Calculated properties

According to r²SCAN+D3(BJ), tungsten ditelluride (WTe₂) (No. 31) has a density of states within about 0.4 eV of the Fermi level of 0.224 states/eV per atom.